Q: What does r2SCAN give for orthorhombic CaGeMn2N4 [Cmmm]?
A: The maximum local moment m_max is 3.59 μB, the saturation magnetic polarisation J_s is 0.00 T, the spin polarization ratio at the Fermi energy (absolute value) is 0.00 % and the energy by which FM order is favored over the best competing order is -65 meV per magnetic atom.

Q: What does r2SCAN give for hexagonal N7Si4SrTi [P6_3mc]?
A: The magnetic moment per atom is 0.08 μ_B/atom.